[r2SCAN+SOC] GeSe (Cm), neutral Cu interstitial, 30-atom cell, Ge-rich (remark: doubtful: it includes the strain energy of another functional's geometry): E_f = 1.02 eV
[DFT (PBEsol)] KVS2O8 (R-3), neutral S vacancy, 36-atom cell, from the pure elements (remark: doubtful): E_f = 4.34 eV
[r2SCAN+D3(BJ)+SOC] W2IrRh (No. 139), neutral Ir vacancy, 32-atom cell, from the pure elements: E_f = 4.37 eV
[r2SCAN meta-GGA] SrAl2Te4 (I422), neutral Te vacancy, 28-atom cell, from the pure elements: E_f = 2.75 eV
[SevenNet-0 (machine-learned potential)] sodium hexachloropalladate(IV), neutral Na vacancy in a sheet, 36-atom cell, from the pure elements (remark: doubtful): E_f = 4.12 eV
[MS-PBEl] CaZn4Al2 (No. 139), neutral Ca vacancy, 28-atom cell, from the pure elements (remark: doubtful: it includes the strain energy of another functional's geometry): E_f = 1.46 eV
[OFR2] AuNiBi (No. 216), neutral Bi vacancy, 24-atom cell, from the pure elements: E_f = 2.56 eV
[HSE06 hybrid DFT] LaRh2Zn3 (No. 191), neutral Rh vacancy, 36-atom cell, from the pure elements (remark: doubtful: it includes the strain energy of another functional's geometry): E_f = 1.66 eV
[r2SCAN meta-GGA] ordered In0.625Ga0.375As (No. 156), neutral As vacancy (next to 4 In), 32-atom cell, from the pure elements: E_f = 2.51 eV
[DFT (PBEsol)] Li3CuCl4 (No. 160), neutral Cu vacancy, 32-atom cell, from the pure elements: E_f = -0.09 eV
[PET-MAD-S 1.6 (machine-learned potential)] Mg3HfPd4 (No. 123), neutral Mg on the Pd site (next to 8 Mg and 6 Pd), 32-atom cell, from the pure elements: E_f = 1.52 eV
[DFT (PBEsol)] IrIn3 (No. 63), neutral In vacancy (12-fold site), 24-atom cell, In-rich: E_f = 1.28 eV
[DFT (PBEsol)] Au2AgAl (No. 123), neutral Al on the Au site, 32-atom cell, from the pure elements: E_f = 0.32 eV
[r2SCAN+D3(BJ)+SOC] Cs2SnBr4I2 (No. 139), neutral Br vacancy, 36-atom cell, from the pure elements (remark: doubtful: it includes the strain energy of another functional's geometry): E_f = 1.90 eV
[PET-MAD-S 1.6 (machine-learned potential)] Ca2Pt7GaSi3 (No. 119), neutral Si vacancy (5-fold site), 26-atom cell, from the pure elements: E_f = 2.83 eV
[BLYP] Lu2Ir2O7 (Fd-3m), neutral O vacancy (next to 2 Ir), 44-atom cell, from the pure elements (remark: doubtful: it includes the strain energy of another functional's geometry): E_f = 2.98 eV
[DFT (PBEsol)] CaAuBi (No. 36), neutral Ca vacancy, 24-atom cell, from the pure elements: E_f = 2.33 eV
[r2SCAN meta-GGA] Cd2Hg2Se3Te (No. 156), neutral Hg vacancy (next to 4 Se), 32-atom cell, from the pure elements: E_f = 2.19 eV
[r2SCAN meta-GGA] ordered FrCl0.25Br0.75 (No. 221), neutral Fr vacancy (next to 6 Br), 32-atom cell, from the pure elements: E_f = 5.18 eV
[r2SCAN-L] HfZr3P4 (P3m1), neutral P vacancy (site 4 of 4), 32-atom cell, from the pure elements (remark: doubtful: it includes the strain energy of another functional's geometry): E_f = 4.02 eV
[HSE06 hybrid DFT] Mg2ZrPt3 (No. 164), neutral Pt vacancy (next to 5 Mg and 3 Zr), 36-atom cell, from the pure elements (remark: doubtful: it includes the strain energy of another functional's geometry): E_f = 1.82 eV
[WC] Cs4AuCuAs2 (No. 12), neutral Cu on the Au site, 32-atom cell, from the pure elements (remark: doubtful: it includes the strain energy of another functional's geometry): E_f = 0.82 eV
[r2SCAN meta-GGA] Ba2LaFeO6 (No. 225), neutral O vacancy, 30-atom cell, from the pure elements (remark: not the ground state): E_f = 2.24 eV
[PET-OMat-S (machine-learned potential)] Ni6In2C (No. 225), neutral C vacancy, 36-atom cell, from the pure elements: E_f = 0.53 eV
[r2SCAN meta-GGA] ErPd2In (Fm-3m), neutral In-on-Er antisite, 32-atom cell, from the pure elements (remark: doubtful: it includes the strain energy of another functional's geometry): E_f = 1.59 eV
[DFT (PBEsol)] Ba3ZrCr2O9 (No. 164), neutral Cr vacancy, 30-atom cell, from the pure elements: E_f = 6.33 eV
[r2SCAN meta-GGA] GdCo3Ga2 (No. 191), neutral Gd vacancy (6-fold site), 36-atom cell, from the pure elements (remark: doubtful): E_f = 2.44 eV
[r2SCAN meta-GGA] Cd3Sn3WO12 (No. 146), neutral Sn vacancy, 38-atom cell, from the pure elements: E_f = 10.55 eV
[r2SCAN+rVV10] MnTe2S6 (C2/m), neutral Te interstitial, 27-atom cell, from the pure elements: E_f = 1.46 eV
[HSE06 hybrid DFT] In5AlN5As (P1), neutral In vacancy (site 1 of 5), 24-atom cell, from the pure elements (remark: doubtful: it includes the strain energy of another functional's geometry): E_f = 2.09 eV
[DFT (PBEsol)] zirconium (No. 225), neutral native Zr interstitial, 27-atom cell, from the pure elements: E_f = 4.12 eV
[rev-vdW-DF2] Mg3Au2Zn2 (No. 65), neutral Au on the Zn site, 28-atom cell, from the pure elements (remark: doubtful: it includes the strain energy of another functional's geometry): E_f = -0.75 eV